Calculated properties

Formula & Space group & Theory & Result \\
\hline
Y2AuGa & P21/m & r²SCAN & C44 64.2 GPa; C55 31.9 GPa; C66 60.2 GPa; C15 11.9 GPa; C25 -4.0 GPa; C35 -5.0 GPa \\
Cs3F6Li2 & I4/mmm & r²SCAN & net magnetic moment μ 0.09 μ_B/atom \\
Li2NpO3 & Cmmm & r²SCAN & electron density-of-states effective mass 14 m0; effective density of states in the conduction band at 300 K 1.4e+21 cm^-3; energy offset of the next same-spin conduction band 0.14 eV; effective mass of holes 11 m0; valence-band density-of-states effective mass 13 m0; valence band effective density of states Nv at 300 K 1.1e+21 cm^-3 \\
Hf3Cu4Ga4 & Immm & r²SCAN & resistivity × MFP, worst axis 24.3 ×10⁻¹⁶ Ω m² \\
K2TlCu2Cl6 & C2/m & r2SCAN+U+rVV10 & mean atoms-in-molecules (AIM) charge on K 0.88 e; mean atoms-in-molecules (AIM) charge on Tl 0.75 e; mean atoms-in-molecules (AIM) charge on Cu 0.75 e; mean atoms-in-molecules (AIM) charge on Cl -0.67 e \\
CuFeHf2 & Fm-3m & r²SCAN & average local spin moment of iron inside atom-centered spheres 1.47 μ_B \\
C7H11NO3S & Cc & r2SCAN+rVV10 & effective mass of electrons 1.60 m0 \\
AsI6TlV & P312 & HSE & theoretical band gap 2.26 eV \\
LaPu2S6Tl3 & C2/m & r2SCAN+rVV10 & atomic volume 27.6 A^3/atom \\
ordered Rb0.75K0.25O2 & I-42m & r²SCAN & dNN(O–O) 1.34 angstrom; NN K–O separation 2.74 angstrom; NN Rb–O separation 2.84 angstrom \\
LaCu10In & Pmmm & r²SCAN & atomic volume 14.6 A^3/atom \\
Ta3Al2C & P4132 & r²SCAN & reflectivity at 450 nm 49 %; reflectivity at 550 nm 52 %; reflectivity at 633 nm 56 %; reflectivity at 650 nm 57 % \\
AgGa2InLa & I-4m2 & r²SCAN & number of electrons in occupied 5s states per In atom 1.0; DOS-weighted average of E − EF over occupied In 5s states -6.40 eV; number of electrons in occupied 5p states per In atom 2.1; DOS-weighted average of E − EF over occupied In 5p states -3.50 eV; number of electrons in occupied 4s states per Ga atom 1.1; DOS-weighted average of E − EF over occupied Ga 4s states -6.93 eV \\
FeZr & Pm-3m & r²SCAN & interband imaginary permittivity ε″ at 0.5 eV 33; interband imaginary permittivity ε″ at 0.75 eV 49; interband imaginary permittivity ε″ at 1 eV 47; interband imaginary permittivity ε″ at 1.25 eV 39; interband imaginary permittivity ε″ at 1.5 eV 31; interband imaginary permittivity ε″ at 2 eV 24 \\
Ga2Ir2LaMg & P-3m1 & r²SCAN & L* value 79; a* -1; b* (CIELAB color) -1; C* (CIELAB color) 2 \\
Ni9ZnZr2 & P4/mmm & r²SCAN & volume-normalized absorption cross section of a small nanosphere in water (400–700 nm) 10 μm²/μm³; volume-normalized absorption cross section of a small nanosphere in water (700–1350 nm) 2.2 μm²/μm³ \\